{"formula": "Cu2InGaTe4", "sg": "I-4", "case": "start: r²SCAN, carriers: electrons", "xc": "G0W0 from r²SCAN", "G₀W₀ conduction-band effective mass in the light-mass direction [m_e]": 0.07, "electron effective mass m* from one-shot GW along the axis of largest mass [m_e]": 0.08, "assured DOS mass m_d* for electrons from G₀W₀ [m_e]": 0.07, "G0W0 Fermi surface complexity factor for electrons": 0.9, "assured electron complexity factor (G0W0)": 0.9}
{"formula": "Zn2SnS4", "sg": "I-42m", "xc": "r²SCANh", "remark": "without LO-TO splitting", "maximum zone-center phonon frequency (no LO-TO splitting) [cm⁻¹]": 358}